When Ti₃Ru₄Al (space group I4/mmm) is calculated with r2SCAN meta-GGA, the Ti 3d partial density of states at the Fermi level per eV per Ti atom is 0.30, the Ru 4d partial density of states at the Fermi level per eV per Ru atom is 0.21 and the Al 3p partial density of states at the Fermi level per eV per Al atom is 0.27. When Ti₇Te₁₂ (space group P1̄) is calculated with r2SCAN+rVV10, the DOS at EF with SOC is 0.47 per eV per atom. When Cs2Fe2P3O8F7 (space group Aea2) is calculated with r2SCAN+U, the electron effective mass along [010] is 21 m0. We ran r2SCAN meta-GGA on CaAg₂V₄O₁₂ (space group P4/nbm) and found that its n-type DOS effective mass is 7.7 m0, its NC (300 K) is 5.3e+20 per cm³, its energy of the next conduction band above the lowest one is 0.00 eV, its hole effective mass mp* is 5.3 m0, its m*_DOS,h is 4.0 m0 and its effective DOS Nv (T = 300 K) is 2e+20 per cm³. When CaAgBiTe₃ (space group P2₁/m) is calculated with r2SCAN+rVV10, the elastic constant C44 is 12.9 GPa, the elastic constant C55 is 15.9 GPa, the elastic constant C66 is 30.7 GPa, the elastic constant C15 is -2.3 GPa, the elastic constant C25 is -1.0 GPa and the elastic constant C35 is -3.0 GPa. We ran r2SCAN+U on Cd₂Cr₂O₇ (space group P1̄) and found that its ⟨q_Bader⟩(Cd) is 1.41 e, its ⟨q_Bader⟩(Cr) is 2.11 e and its ⟨q_Bader⟩(O) is -1.01 e. We ran r2SCAN+rVV10 on Rb₃Ce₂PaS₆ (space group C2/m) and found that its Pa 5f PDOS per atom integrated over occupied states is 1.9, its Pa 5f-band center vs. EF (occupied states) is -1.44 eV, its S 3p PDOS per atom integrated over occupied states is 4.8 and its S 3p-band center vs. EF (occupied states) is -4.12 eV. When Ni3PtN (space group Pm-3m) is calculated with r2SCAN meta-GGA, the electronic density of states at the Fermi level N(EF) is 1.09 per eV per atom. We ran r2SCAN meta-GGA on La₂Ni₃PdSi₄ (space group P4̄m2) and found that its ⟨q_Bader⟩(La) is 1.53 e, its ⟨q_Bader⟩(Ni) is -0.62 e, its ⟨q_Bader⟩(Pd) is -0.92 e and its ⟨q_Bader⟩(Si) is -0.07 e. We ran r2SCAN meta-GGA on Y₃Mg₃CuGa₂ (space group P6̄2m) and found that its σ_abs/V for a small spherical nanoparticle in water at λ = 400–700 nm is 20 μm²/μm³ and its σ_abs/V for a small spherical nanoparticle in water at λ = 700–1350 nm is 5.4 μm²/μm³. We ran r2SCAN meta-GGA on Hf₆NiGa₂ (space group P6̄2m) and found that its formation energy from the elements is -0.4 eV atom⁻¹. When NaFe(SO₄)F (space group C2/c) is calculated with HSE06 hybrid DFT, the magnitude of the largest Fe magnetic moment within atomic spheres is 3.41 μB. When C₁₄H₁₀Cl₃NO₄ (space group C2) is calculated with r2SCAN+rVV10, the n-type DOS effective mass is 12 m0, the NC (300 K) is 1.1e+21 per cm³, the energy of the next conduction band above the lowest one is 0.00 eV, the hole effective mass mp* is 5.7 m0, the m*_DOS,h is 4.4 m0 and the effective DOS Nv (T = 300 K) is 2.3e+20 per cm³. When V₃C (space group Cmcm) is calculated with r2SCAN meta-GGA, the computed Eg is 0.0 eV. We ran r2SCAN+rVV10 on TbZrSb (space group I4/mmm) and found that its DOS at EF with SOC is 0.94 per eV per atom. We ran r2SCAN+rVV10 shifted to the HSE06 gap on Cs₂Mg₂BiSb (space group P4mm) and found that its computed energy difference ΔE (absorption onset minus band gap) is 0.50 eV, its E_onset (direct absorption, α = 10/μm) is 2.49 eV, its α at 589 nm (direct transitions only) is 4.5 per μm and its limiting efficiency of a 0.5-micrometre-thick solar cell based on the direct absorption spectrum is 20.3 %. When La₆ZnGa (space group I4/mmm) is calculated with r2SCAN meta-GGA, the cell volume per atom is 33 Å³ per atom. We ran r2SCAN+rVV10 on Rb₃NbS₄ (space group Pnma) and found that its n-type DOS effective mass is 2.6 m0, its NC (300 K) is 1.1e+20 per cm³, its energy of the next conduction band above the lowest one is 0.02 eV, its hole effective mass mp* is 3.7 m0, its m*_DOS,h is 3.3 m0 and its effective DOS Nv (T = 300 K) is 1.5e+20 per cm³. When Sc₅NpN₆ (space group C2/m) is calculated with r2SCAN meta-GGA, the ⟨q_Bader⟩(Sc) is 1.84 e, the ⟨q_Bader⟩(Np) is 1.98 e and the ⟨q_Bader⟩(N) is -1.86 e. We ran r2SCAN meta-GGA on Ni₂Pd₈Ag (space group C2/m) and found that its nearest-neighbour bond length d(Ni–Pd) is 2.60 angstrom and its nearest-neighbour bond length d(Pd–Ag) is 2.74 angstrom. We ran r2SCAN meta-GGA on Ba8Rh3Ag2 (space group C2/m) and found that its magnetic moment is 0.0 μB/atom. When ScAg₆Si₂ (space group P4/mmm) is calculated with r2SCAN meta-GGA, the λ_dip (reflectance) is 570 nm and the reflectance at the dip minimum is 52 %. When MgHfWO₆ (space group P4₂nm) is calculated with r2SCAN meta-GGA, the energy above the convex hull is 66 meV per atom, the E_coh per atom is 6.65 eV atom⁻¹, the theoretical density is 7.73 g/cm^3 and the formation energy E_f calculated with spin–orbit coupling (SOC) is -2.963 eV atom⁻¹. When C18H18O2 (space group P-1) is calculated with r2SCAN+rVV10 shifted to the HSE06 gap, the E_onset (direct absorption, α = 1/μm) is 4.66 eV, the computed energy difference ΔE (absorption onset minus band gap) is 0.23 eV, the E_onset (direct absorption, α = 10/μm) is 4.90 eV, the α at 589 nm (direct transitions only) is 0.00 per μm and the limiting efficiency of a 0.5-micrometre-thick solar cell based on the direct absorption spectrum is 0.0 %. When ScIr₄Al₃ (space group P4/mmm) is calculated with r2SCAN meta-GGA, the Sc 3d PDOS per atom integrated over occupied states is 2.0, the Sc 3d-band center vs. EF (occupied states) is -3.84 eV, the Ir 5d PDOS per atom integrated over occupied states is 8.1, the Ir 5d-band center vs. EF (occupied states) is -3.88 eV, the Al 3p PDOS per atom integrated over occupied states is 2.2 and the Al 3p-band center vs. EF (occupied states) is -5.16 eV. When the 237Np Mössbauer spectrum of NpPd₃ (space group Pm3̄m) is calculated with r2SCAN meta-GGA, the Np Mössbauer shift δ (w.r.t. NpAl₂) is -24 mm/s and the quadrupole coupling eQV_zz at the Np site is 0.00 mm/s. When Ag₆AuIn (space group P6̄m2) is calculated with r2SCAN meta-GGA, the B0 is 104 GPa. When V₂Ni₆Rh (space group C2/m) is calculated with r2SCAN meta-GGA, the electronic density of states at the Fermi level N(EF) is 1.00 per eV per atom. When Cu₂CdGeSe₂S₂ (space group Fmm2) is calculated with r2SCAN shifted to the HSE06 gap, the refractive index along the a axis at 589 nm is 3.11, the index of refraction along b at a wavelength of 589 nm is 3.21 and the refractive index n in the crystallographic c direction at λ = 589 nm is 3.33. When Al(IO3)3 (space group P63) is calculated with r2SCAN shifted to the HSE06 gap, the long-wavelength index of refraction is 1.99, the optical dielectric constant is 3.95, the real part of the complex refractive index at 589 nm is 2.04, the birefringence Δn at long wavelengths is 0.135, the optical anisotropy Δn (589 nm) is 0.149 and the Abbe's number is 28. When La3GeSb (space group Cmcm) is calculated with r2SCAN+rVV10, the magnetic moment is 0.2 μB/atom. We ran r2SCAN + spin-orbit coupling on FrPdIO6 (space group P312) and found that its spin splitting of the valence band is 100 meV and its spin splitting of the conduction band is 9 meV.